DFT results

With r²SCAN+rVV10, we obtain for Hf$_{0.5}$Zr$_{0.5}$O$_2$ (polar orthorhombic Pca2₁) doped with Nd on 18.8% of the cation sublattice and charge-balanced by vacancies on 4.69% of O sites (stress-free, Hf$_{13}$Zr$_{13}$Nd$_6$O$_{61}$ SQS supercell, one configuration) (remark: not checked against measurements; the polar phase is strongly distorted) an ε$_∞$ (mean) of 4.74. Calculations on charge-compensated Ga-doped tetragonal Hf$_{0.5}$Zr$_{0.5}$O$_2$ (P42/nmc) with Ga on 18.8% of cation sites and vacancies on 4.69% of O sites (stress-free, Hf$_{13}$Zr$_{13}$Ga$_6$O$_{61}$ SQS supercell, one configuration) with r2SCAN meta-GGA (remark: not checked against measurements; the tetragonal cell is distorted, and is tetragonal only on average) yield an ε$_∞$ (mean) of 4.63.